r²SCAN gives the lanthanum rhodium phosphide LaRhP in I4_1md a mean onsite force constant of the lanthanum atoms of 87 N/m, a mean onsite force constant of the rhodium atoms of 105 N/m and a mean onsite force constant of the phosphorus atoms of 128 N/m.
r²SCAN predicts that Ba3NF3 in P2_1/m has a mean onsite force constant of the barium atoms of 92 N/m, a mean onsite force constant of the nitrogen atoms of 65 N/m and a mean onsite force constant of the fluorine atoms of 46 N/m.
r2SCAN+rVV10 gives C4H6CuO6 in P21/c a mean onsite force constant of the copper atoms of 254 N/m, a mean onsite force constant of the hydrogen atoms of 219 N/m, a mean onsite force constant of the carbon atoms of 841 N/m and a mean onsite force constant of the oxygen atoms of 447 N/m.
r2SCAN+rVV10 predicts that the indium molybdenum telluride InMo3Te3 in P6_3/m has a mean onsite force constant of the indium atoms of 11 N/m, a mean onsite force constant of the molybdenum atoms of 267 N/m and a mean onsite force constant of the tellurium atoms of 98 N/m.
r²SCAN gives the calcium platinum nitride Ca2PtN2 in I4/mmm a mean onsite force constant of the calcium atoms of 107 N/m, a mean onsite force constant of the platinum atoms of 274 N/m and a mean onsite force constant of the nitrogen atoms of 187 N/m.
r²SCAN predicts that the strontium silver ruthenium oxide Sr2AgRuO6 in R3 has a mean onsite force constant of the silver atoms of 164 N/m, a mean onsite force constant of the strontium atoms of 98 N/m, a mean onsite force constant of the ruthenium atoms of 432 N/m and a mean onsite force constant of the oxygen atoms of 138 N/m.
r²SCAN predicts that L12 PdCu3 in Pm-3m has a mean onsite force constant of the palladium atoms of 169 N/m and a mean onsite force constant of the copper atoms of 110 N/m.
r2SCAN+rVV10 gives CaFe2O4-type BaDy2S4 a mean onsite force constant of the barium atoms of 80 N/m, a mean onsite force constant of the dysprosium atoms of 138 N/m and a mean onsite force constant of the sulfur atoms of 103 N/m.